DFT results

Re at the Σ5 (310)[001] symmetric tilt grain boundary in fcc Cu, one solute atom per 0.81 nm² by RPBE (remark: only its sign in r2SCAN was checked against measurements) => Rice-Wang change in cleavage work per impurity atom (negative when embrittling), impurity left in place on cleavage 1.26 eV
Pt at the fcc Rh Σ5 (310)[001] symmetric tilt GB, areal solute density 1/0.91 nm⁻² by DFT-PBEsol (remark: only its sign in r2SCAN was checked against measurements) => Rice-Wang change in cleavage work per impurity atom (negative when embrittling), impurity left in place on cleavage -0.13 eV